First-principles data

crystal & system & theory & remark & result \\
\hline
Pca2₁ HfO2 with In on 12.5% and Ta on 12.5% of the cation sites & stress-free, one quasi-random Hf24In4Ta4O64 cell, uniform polarization reversal with oxygen crossing the cation planes, through Pbcm & HSE06 on r2SCAN+rVV10 geometries & - & calculated band-gap energy (at the transition state) 5.2 eV \\
SnS2 monolayer on a polar CuInP2Se6 monolayer & √3×√3 on 1×1 cells, rotated by 30°, the polar layer strained to fit, the polar layer's dipole towards SnS2, which lies on its side with the Cu & r2SCAN+rVV10 & not checked against measurements & calculated band-gap energy 0.5 eV \\
vacancy-compensated Ba-doped ZrO2 (monoclinic, P21/c) with 3.12% Ba on cation sites and 1.56% vacancies on O sites & clamped to the polar phase's (001) plane at +2% biaxial strain, in its own lowest orientation, one quasi-random Zr31BaO63 cell & r2SCAN+rVV10 & not checked against measurements & calculated band-gap energy (counting any defect levels) 4.2 eV \\
layered hexagonal GaN alloyed with Ca and Zr (12.5% and 12.5% of the cation sublattice, respectively), flat layers imposed & stress-free, one quasi-random Ga36Ca6Zr6N48 cell & LDA & the same calculation in HSE06 missed its lab check & calculated band-gap energy (counting any defect levels) 1.3 eV \\
wurtzite Zn0.67Mg0.33O with Li on 8.33% of the cation sites and compensating vacancies on 4.17% of the O sites & stress-free, one quasi-random Zn28Mg16Li4O46 cell & r²SCAN & the same calculation in HSE06 missed its lab check & calculated band-gap energy (counting any defect levels) 2.0 eV \\
(La, Al) co-substituted perovskite CaTiO3 (2 La on Ca sites and 2 Al on Ti sites per 8 formula units) & one quasi-random cell, stress-free, space group P1 & HSE06 on r2SCAN+rVV10 geometries & not checked against measurements & calculated band-gap energy 3.8 eV \\
HfO2:Y,Sc (Pbcn, cation fractions 6.25% Y and 6.25% Sc, compensating V_O on 3.12% of O sites) & stress-free, one quasi-random Hf28Y2Sc2O62 cell & r2SCAN+rVV10 & not checked against measurements & calculated band-gap energy (counting any defect levels) 4.4 eV \\
Mg and Zr co-doped wurtzite AlN (8.33% and 8.33% of cation sites, respectively) & stress-free, one quasi-random Al40Mg4Zr4N48 cell, lowest unconstrained path found for polarization reversal in 48 formula units & HSE06 on r2SCAN+rVV10 geometries & - & calculated band-gap energy (at the transition state) 3.4 eV \\
Ga-doped wurtzite Al0.67Sc0.33N with Ga on 33.3% of cation sites & stress-free, one quasi-random Sc16Al16Ga16N48 cell, uniform polarization reversal through the layered hexagonal structure & HSE06 on r2SCAN+rVV10 geometries & - & calculated band-gap energy (at the transition state) 3.0 eV \\
vacancy-compensated Y-doped Pca2₁ HfO2, Y on 6.25% of cation sites and vacancies on 1.56% of O sites & (001) film at +2% biaxial strain, one quasi-random Hf30Y2O63 cell & GGA-PBEsol & not checked against measurements & calculated band-gap energy (counting any defect levels) 3.4 eV \\
polar orthorhombic (Pca21) ZrO2 with Y on 6.25% of the cation sites, compensating vacancies on 1.56% of the O sites and uncompensated vacancies on 1.56% of the O sites & stress-free, one quasi-random Zr30Y2O62 cell & r²SCAN & not checked against measurements & calculated band-gap energy (counting any defect levels) 1.5 eV \\
Y-doped wurtzite Al0.75Sc0.25N with Y on 16.7% of cation sites & (0001) film at -2% biaxial strain, one quasi-random Al28Sc12Y8N48 cell & HSE06 on r2SCAN+rVV10 geometries & this method missed its lab check & calculated band-gap energy (counting any defect levels) 4.3 eV \\